Computed values

formula & system & theory & remark & result \\
\hline
gaseous LiI & name: lithium iodide & binary-encounter-Bethe (BEB) theory on G0W0 levels//ωB97X-D3(BJ) & not checked against measurements & total ionisation cross section σ_ion for 70 eV electrons 8.79 Å²; total ionisation cross section σ_ion for 100 eV electrons 7.75 Å²; total ionisation cross section σ_ion for 200 eV electrons 5.38 Å²; total ionisation cross section σ_ion for 500 eV electrons 2.87 Å²; total ionisation cross section σ_ion for 1000 eV electrons 1.67 Å² \\
O at an interstitial site near the interface between (1-100)-oriented 4H-SiC and its SiO2 overlayer & 0.0 Å into the 4H-SiC from interface 2, bonded to 1 C + 1 Si at charge +1, bonded to 2 Si at charge -2, Fermi level at the VBM of 4H-SiC, against O2 molecules & DFT-r2SCAN & one site in one model; its rebonding leaves an atom further out short of a bond; its depth differs with its charge; not checked against measurements & formation energy for a defect charge of -1 1.69 eV \\
SiH4* → SiH3* + H* on the Si-terminated CoSi2(111) surface with 1.3 iPr-amd/nm² preadsorbed & 1.49 nm² cell, iPr-amd: N,N'-diisopropylacetamidinate & optB88-vdW//rev-vdW-DF2 & not checked against measurements & energy of reaction with all species adsorbed separately -0.60 eV \\
gaseous SbH2 & name: antimony dihydride & binary-encounter-Bethe (BEB) theory on G0W0 levels//ωB97X-D3(BJ) & not checked against measurements & total ionisation cross section σ_ion for 10 eV electrons 0.221 Å²; total ionisation cross section σ_ion for 12 eV electrons 0.845 Å²; total ionisation cross section σ_ion for 15 eV electrons 2.08 Å²; total ionisation cross section σ_ion for 20 eV electrons 3.66 Å²; total ionisation cross section σ_ion for 30 eV electrons 5.40 Å²; total ionisation cross section σ_ion for 50 eV electrons 6.12 Å² \\